Simulation summary

| Crystal | Symmetry | Functional | Remark | ω_max(Γ) [cm-1] |
|---|---|---|---|---|
| Hg4MgSeTe4 | Imm2 | PET-OMat-S (machine-learned potential) | without LO-TO splitting | 253 |